Compound, Symmetry, Case, Functional, net unpaired spin on all barium atoms combined [electrons], net unpaired spin on all hafnium atoms combined [electrons], net unpaired spin on all oxygen atoms combined [electrons], net unpaired spin on all tin atoms combined [electrons]
monoclinic HfO2, P21/c, "Ba on Hf's site next to Sn on Hf's site, charge -1, spin 1/2, about C1 symmetry", PBEsol on HSE06 geometries, 0.02, -0.01, 0.99, 0.00